DFT results

With DFT-PBEsol, we obtain for the band of the C-C stretch of CH3 bonded to C (mixed with the rock of CH3 bonded to C; the higher in wavenumber of 2 such; 3 modes per cell) at the reacting site after the step O-H* + Hf(OiPr)4 → O-Hf(OiPr)3* + iPrOH on (101) surface of α-cristobalite SiO2 with 4.9 Q³ silanols/nm² (lateral cell size 1.6 nm²) (remark: such values missed their lab check in r2SCAN+rVV10; another conformer than in r2SCAN+rVV10; the product may have lower forms) an intensity-weighted harmonic frequency ΣI_iω_i/ΣI_i of 1131 1/cm.